Simulation summary

crystal  space group  case  method  remark  result
orthorhombic TiW$_2$C$_2$  Immm  in the unit cell of TiV$_2$C$_2$  PBEsol  -  DOS within ~0.2 eV of E$_F$ 0.527 states/eV per atom; direction-averaged ω$_p$ 5.181 eV; ρ × λ (directional average) 9.037 10⁻¹⁶ Ω m²
HgPb3S3Se  Pmmm  -  optB88-vdW  -  DOS within ~0.2 eV of E$_F$ 0.093 states/eV per atom
tetragonal ZrIrNiSi$_2$  I$\bar{4}$m2  in the unit cell of ZrCoNiSi$_2$  WC  -  DOS within ~0.2 eV of E$_F$ 0.546 states/eV per atom
Pd5Sn  C2/m  -  OFR2  -  DOS within ~0.2 eV of E$_F$ 0.709 states/eV per atom
IrPdCuGa  F-43m  at 2.5 GPa  HSE06  -  DOS within ~0.2 eV of E$_F$ 0.254 states/eV per atom; mean Fermi velocity ⟨v$_F$⟩ 7.555 10⁵ m/s
orthorhombic Al$_5$N$_3$PAs  Imm2  -  rev-vdW-DF2  -  DOS within ~0.2 eV of E$_F$ 0.041 states/eV per atom
cubic Ti$_3$Rh  Fm$\bar{3}$m  -  rSCAN  not the ground state  DOS within ~0.2 eV of E$_F$ 0.665 states/eV per atom; mean Fermi velocity ⟨v$_F$⟩ 2.310 10⁵ m/s; spin polarization near the Fermi level -54.20 %; maximum spin magnetic moment on a single atom 1.128 μB
trigonal Ti$_3$VAl$_2$C$_2$  P3m1  -  optB88-vdW  doubtful: the average over energy may be far from the value at the Fermi level itself, and can even change the other way  DOS within ~0.2 eV of E$_F$ 0.444 states/eV per atom